Simulation summary

crystal; space group; method; remark; highest zone-center phonon frequency [cm⁻¹]
V3K3O8; P-3m1, #164; DFT (r2SCAN); without LO-TO splitting; 965
MgFeO4B; Pnma, #62; r²SCAN+U; without LO-TO splitting; 1416